[GGA-PBEsol] Zn8Cd3 (C2/m, no. 12): mean distance d_avg of the 12 nearest atoms from the Cd site = 2.896 angstrom
[r²SCAN] Al3Cd7 (C2/m, no. 12): mean distance d_avg of the 12 nearest atoms from the Cd site = 3.076 angstrom
[r²SCAN] Cd10Au3AgMg2 (Cm, no. 8): mean distance d_avg of the 12 nearest atoms from the Cd site = 3.074 angstrom